Computed values

compound & system & method & remark & ¹⁷O quadrupole coupling constant (C_Q) [MHz] \\
\hline
a-InGaZnO$_{4}$ (cooling rate 3 K/ps) & O atom (bonded to 3 Ga; 2.90 Å from the defect) at interstitial H (charge -1; as H on metal; nearest metals Zn at 1.7 Å, Zn at 1.9 Å, In at 2.2 Å, Ga at 2.7 Å and Ga at 3.1 Å) & HSE06 on r2SCAN geometries & such values missed their lab check; a learned potential made the glass; usually not the lowest form at this charge; includes a lasting rearrangement of the glass & 5.80 \\